Formula & System & Theory & Remark & Isotropic ¹⁴N hyperfine coupling a [MHz] & Axial ¹⁴N hyperfine coupling b (A∥ = a + 2b) [MHz] & Quadrupole coupling eQVzz/h of ¹⁴N [MHz] & Net spin on the atom (in its Voronoi cell) [electrons] \\
\hline
AlN & silicon–nitrogen defect pair ($\mathrm{Si_{Al}}$–$\mathrm{N_{i}}$), charge -1, spin 1/2, about C1 symmetry, nucleus: N with 1 N at 1.47 Å, 1 Si at 1.71 Å and 3 Al at 2.00 to 2.22 Å, part of the defect, 1.71 Å from the atom with the most spin & DD-PBE0 on HSE06 geometries & this charge is never the stable one & 0.23 & 0.14 & 5.48 & -0.001 \\